At the DFT-r2SCAN level, La2NiP (space group Pnma) shows a bulk modulus B0 of 67 GPa.
According to MACE-MPA-0 (machine-learned potential), In5N3P2 (space group R3m) has a bulk modulus B0 of 83 GPa.
At the DFT-PBEsol level, TaV6 (space group I4/mmm) (same cell size and shape as TaNb6) shows a bulk modulus B0 of 60 GPa.
According to PET-MAD-S 1.6 (machine-learned potential), As3Te2S2 (space group C2/m) has a bulk modulus B0 of 20 GPa.
At the PET-OMAD-S (machine-learned potential) level, CdHg2Zn2S5 (space group R3m) shows a bulk modulus B0 of 63 GPa.
According to DFT-r2SCAN, LiNbIrTl (space group F-43m) has a bulk modulus B0 of 163 GPa.
At the DFT-PBEsol level, CaBr2 (space group Pnma) shows a bulk modulus B0 of 12 GPa.
According to PET-OMat-S (machine-learned potential), Ba2Pt2Pd2Sb3 (space group I-4m2) has a bulk modulus B0 of 73 GPa.
At the MACE-MPA-0 (machine-learned potential) level, CaCu2Ga (space group R-3m) shows a bulk modulus B0 of 48 GPa.
According to PET-OMat-S (machine-learned potential), Ta6Pd7 (space group R-3m) has a bulk modulus B0 of 198 GPa.
According to DFT-r2SCAN, MgGeS2 (space group P4/mmm) has a bulk modulus B0 of 74 GPa.
At the DFT-r2SCAN level, SrCu (space group Pm-3m) shows a bulk modulus B0 of 32 GPa.